DFT results

loss of one H atom from adsorbed BH3 to the Ru(0001) surface, leaving BH2* and H*, at a boron precoverage of 23.6 atoms per nm², 1.02 nm² cell | RPBE//rev-vdW-DF2 (remark: the layer has a lower arrangement that the search missed; the saddle has no imaginary mode on a rigid slab; counts from the reactant's rearranged layer; the top may be too high, as its layer is in a higher form than the reactant's; the search may have missed a lower arrangement of the layer) | transition-state energy relative to the gas-phase reactant -1.26 eV | coverage-induced shift of the transition-state energy from its clean-surface value, both relative to the gas phase 0.78 eV
(CH3)3CNH2* → (CH3)3CNH* + H* on Mo(110) already carrying 2.7 × 10¹⁴ CH2CHCH2/cm², 1.12 nm² cell | RPBE//rev-vdW-DF2 (remark: the barrier may be too high, as the path starts above the reactants' lowest state; any barrier to entering the layer is left out) | transition-state energy relative to the gas-phase reactant 1.31 eV
reaction Ir(hfac)(CO)2* → Ir(CO)2* + hfac* on Ir(111) precovered with 11.2 Al per nm², 1.61 nm² cell, hfac: hexafluoroacetylacetonate | optB88-vdW//rev-vdW-DF2 (remark: the same calculation in rev-vdW-DF2 missed its lab check on clean surfaces' barriers; the surface itself rearranges; the search may have missed a lower arrangement of the layer; the saddle is mainly another motion than the bond's breaking; further bonds break past the saddle) | transition-state energy relative to the gas-phase reactant -5.80 eV
reaction Rh(C2H4)2(Cp)* → Rh(C2H4)2* + (Cp)* on Rh(111) precovered with 1.9 (Cp) per nm², 1.57 nm² cell | rev-vdW-DF2 (remark: this method missed its lab check on clean surfaces' barriers; any barrier to entering the layer is left out; only an estimate, as no saddle converged) | transition-state energy relative to the gas-phase reactant -0.18 eV